First-principles data

Compound  Symmetry  Case  Method  Result
NaLiTi2S4  P21/m  SL with (m, n) = (2, 2)  PBEsol  density of states within about 0.4 eV of the Fermi level 0.445 states/eV per atom
Cu10AlIn  P-62m  2 + 2 superlattice  MACE-MPA-0 (machine-learned potential)  formation energy -0.05 eV/atom